Within PBE0-D3(BJ)//ωB97X-D3(BJ), the gas-phase ion-pair formation e⁻ + i-C3F7OCH3 → CH3OCFCF3⁺ + CF3⁻ + e⁻ (parent molecule: heptafluoroisopropyl methyl ether) (remark: not checked against measurements) is found to have an E_th (thermochemical, 0 K) of 9.52 eV.